First-principles data

CdNiF5 [No. 15] was studied in r2SCAN+U, where its density equals 4.77 g/cm³. Within r2SCAN meta-GGA, Y3NiPd2Tl3 [No. 174] is found to have a density of 9.84 g/cm³, a cohesive energy of 4.10 eV/atom and a states at Fermi level of 0.652 per eV per atom. Ba3P14 [No. 2] was studied in r2SCAN+rVV10, where its density equals 2.81 g/cm³, its energy above competing phases equals 83 meV/atom and its cohesive energy equals 3.86 eV/atom. RbYSe2 [No. 194] was studied in r2SCAN meta-GGA, where its density equals 4.44 g/cm³, its energy above competing phases equals 37 meV/atom and its cohesive energy equals 4.48 eV/atom.